Calculated properties

| Compound | Space group | System | Theory | Ionization energy [eV] | experimental value |
|---|---|---|---|---|---|
| HgIn2O4 | Fd-3m, no. 227 | (100) surface | r²SCAN | 5.99 | - |
| RaSe3V | Cmc2_1, no. 36 | (110) surface | r²SCAN | 4.00 | - |
| inverse perovskite Ba3OSi | - | (100) surface | r²SCAN | 1.68 | - |
| CdCu2Se4Si | I-42m, no. 121 | (001) surface | r²SCAN | 4.96 | - |
| BaTi6O13 | P-1 | (100) surface | r²SCAN | 7.37 | - |
| Na2PtO2 | Immm | (011) surface | r²SCAN | 2.23 | - |
| CsGdS4Si | P2_12_12_1, no. 19 | (001) surface | r²SCAN | 4.00 | - |
| AsLiSr | Pnma, no. 62 | (210) surface | r2SCAN+rVV10 | 3.89 | - |
| AgGaMgTe3 | Cm, no. 8 | (010) surface | r²SCAN | 5.40 | - |
| Cu2SiS3 | Cmc21 | (100) surface | r²SCAN | 5.27 | - |
| Y3RuO6 | R-3 | (0001) surface | r²SCAN | 4.06 | - |
| MgS2Zn | P-4m2, no. 115 | (112) surface | r2SCAN+rVV10 | 6.50 | - |
| Cu2NaPSe4 | I-42m, no. 121 | (101) surface | r²SCAN | 4.25 | - |
| Cd2HgS3 | Cc, no. 9 | (010) surface | r²SCAN | 6.15 | - |
| chalcopyrite Sb2SnZn | - | (110) surface | r2SCAN+rVV10 | 4.69 | - |
| B6Ca2O11 | P2_1/c, no. 14 | (10-1) surface | r²SCAN | 6.77 | - |
| lonsdaleite Si | - | (21-30) surface | r²SCAN | 5.14 | Si (Fd-3m): ionisation energy 5.35 eV |
| Tl2SiSe3 | P-1 | (010) surface | r²SCAN | 5.02 | - |
| BaO9Te4 | C2/c, no. 15 | (101) surface | r²SCAN | 5.27 | - |
| Mg2SSe | Pna2_1, no. 33 | (120) surface | r²SCAN | 6.42 | - |
| brannerite-type MgO6V2 | - | (001) surface | r²SCAN | 7.42 | - |
| O6TiZr2 | P4_2/mnm, no. 136 | (110) surface | r²SCAN | 7.60 | - |
| CaAgAs | Pnma | (410) surface | r²SCAN | 4.18 | - |
| Ba4InO8Sb | Cmmm, no. 65 | (010) surface | r²SCAN | 3.64 | - |
| inverse spinel Mg2SnO4 | Imma | (110) surface | r2SCAN+rVV10 | 6.04 | - |
| MoO6Sb2 | P-1, no. 2 | (1-10) surface | r2SCAN+rVV10 | 6.47 | - |
| Zr2N2S | P63/mmc | (0001) surface | r2SCAN+rVV10 | 6.77 | - |
| AlCl4Cu | P-42c, no. 112 | (101) surface | r2SCAN+rVV10 | 5.98 | - |
| BaInGeF | P3m1 | (11-20) surface | r²SCAN | 3.71 | - |
| BaZr(BO3)2 | R-3c | (0001) surface | r²SCAN | 4.24 | - |
| zinc-blende BeS | F-43m | (110) surface | r²SCAN | 6.74 | - |
| Cl4N3Sb | P2_1/c, no. 14 | (100) surface | r2SCAN+rVV10 | 8.03 | - |